Simulation summary

When Ti2TcRu in Fm-3m is calculated with DFT-r2SCAN, the volume is 14.6 Å³ per atom.

When Al6WO12 in R-3 is calculated with DFT-r2SCAN, the volume is 11.4 Å³ per atom.

When Mg3Se4 in P-421m is calculated with r2SCAN+rVV10, the volume is 24.6 Å³ per atom.

We ran DFT-r2SCAN on PbHfTiSnO6 in R3m and found that its volume is 13.5 Å³ per atom.

When Ac2Si2O7 in Pnma is calculated with DFT-r2SCAN, the volume is 15.2 Å³ per atom.

When platinum(II) iodide in Cmce is calculated with HSEsol, the volume is 34.8 Å³ per atom.

When YRh2In in Fm-3m is calculated with DFT-r2SCAN, the volume is 18.0 Å³ per atom.

When Cu2ZnGeTeS3 in Cm is calculated with DFT-r2SCAN, the volume is 20.5 Å³ per atom.